Computed values

| crystal | symmetry | system | method | remark | calculated E_gap [eV] |
|---|---|---|---|---|---|
| intermetallic TiMnIrZn(110) slab | #216 | slab thickness = 6.3 Å | DFT (r2SCAN) | doubtful | 0.00 |
| InGa₅Sb₃Bi₂As | #25 | - | BEEF-vdW | - | 0.00 |
| Cu4InGaAl2S8 | Amm2 | - | DFT (LDA) | - | 0.55 |
| titanium palladium silicide TiPdSi | #62 | (010) surface, slab thickness = 3.7 Å | PBEsol+DMFT | - | 0.00 |